First-principles data

Q: What does r²SCAN give for orthorhombic Zr3WC4 (space group Cmmm)?
A: The density is 8.60 g/cm³, the energy above competing phases is 59 meV/atom, the cohesive energy is 7.67 eV/atom and the states at Fermi level is 0.31 per eV per atom.

Q: What does r²SCAN give for NaCoSi (space group P4/nmm)?
A: The density is 3.58 g/cm³, the cohesive energy is 3.65 eV/atom and the states at Fermi level is 0.233 per eV per atom.